Calculated properties

Y4Rh4PbSi3 in I4mm, #107 by PET-MAD-S 1.6 (machine-learned potential) → formation energy per atom -0.93 eV atom⁻¹
Ti2Au2In3Ga in Fmmm, #69 by DFT-PBEsol → polycrystalline P-wave velocity 4.148 km s⁻¹, polycrystalline shear wave velocity 2.133 km s⁻¹, θD from the mean sound velocity 271.4 K
VFeCoSn in F-43m, #216 by r2SCAN-L → total magnetic moment per atom 0.50 μB/atom
wurtzite-stannite Cu2CdSiS4, +1.5% uniaxial strain along [010], other dimensions held by DFT-HSE06 → computed Eg^dir 2.311 eV; vs lab value: unstrained Cu2CdSiS4 (orthorhombic, Pmn21): band gap 2.45 eV
TeSeO4 in Pmc21, #26 by HSE06+D3(BJ) (remark: doubtful: the cell and its end members may not have kept one structure) → ΔE_mix vs. Pmc21 SeO2 and Pmc21 TeO2 -6.074 meV/atom
Ca4SeSF4 in C2/m, #12 by DFT (LDA) (remark: doubtful: it includes the strain energy of another functional's geometry) → formation energy per atom -3.34 eV atom⁻¹
Ag2ZrCl6 in R-3, #148, -2% biaxial strain in the (0001) plane by PET-MAD-S 1.6+D3(BJ) (machine-learned potential) → volume per atom 23.9 Å3/atom
In3BP3As in R3m, #160 by SevenNet-0 (machine-learned potential) → Hill-averaged shear modulus GH 17.34 GPa, modulus of elasticity (Hill average) 47.27 GPa, c11 76.66 GPa, c12 50.08 GPa, c13 37.88 GPa, c33 115.2 GPa